- SiO₂(101) (α-cristobalite, 4.9 single silanols/nm²), band of the Si-O stretch of O bonded to Al and Si (mixed with the Al-O stretch of O bonded to Al and Si; one mode per cell) at the reacting site after the step O-SiMe3* + AlCl3 → O-AlCl2* + SiMe3Cl (earlier: SiMe3(NMe2) binds at O-H and loses NMe2 as HNMe2), 1.6 nm² supercell: PBEsol (remark: not checked against measurements; the product may have lower forms; rough, from few k-points) absolute IR intensity A per cell (E ∥ surface, both directions summed) 330 km/mol